Simulation summary

Crystal, Symmetry, System, Theory, Remark, Result
Sb1 V1 Zr1, I4/mmm, -, HSE06, -, average DOS within approximately ±0.2 eV of the Fermi level 0.399 states/eV per atom
Mo3 Ti1, Immm, -, LDA, -, average DOS within approximately ±0.2 eV of the Fermi level 0.653 states/eV per atom; average v_F 5.076 10⁵ m/s
Mg3Pd2In, P4/mmm, "(110) surface, 8.7 Å film", vdW-DF3-opt1, -, average DOS within approximately ±0.2 eV of the Fermi level 0.493 states/eV per atom
ZrTi2Nb2N5, I4mm, "(110) surface, 8.7 Å film", optB88-vdW, -, average DOS within approximately ±0.2 eV of the Fermi level 0.421 states/eV per atom
Bi1 Ga4 In1(11-20), P6/mmm, 11.8 Å film, PBEsol, doubtful, average DOS within approximately ±0.2 eV of the Fermi level 0.475 states/eV per atom
As1 Mn1 Se1(0 0 1), P21/c, 10.7 Å film, PBEsol, -, average DOS within approximately ±0.2 eV of the Fermi level 0.498 states/eV per atom; spin polarization near the Fermi level -35.94 %; highest spin moment of any atom 2.434 μB
LaPtGe3, P2/m, "(100) surface, 8.5 Å film", PBEsol, -, average DOS within approximately ±0.2 eV of the Fermi level 0.495 states/eV per atom
Co5 Cr1, C2/m, -, r2SCAN, -, average DOS within approximately ±0.2 eV of the Fermi level 0.804 states/eV per atom; spin polarization near the Fermi level -26.44 %; highest spin moment of any atom 1.827 μB